Computed values

RPBE predicts that BaO₆SrTh₂ in P2₁/m (compare: mixture) has a band gap in RPBE of 4.12 eV.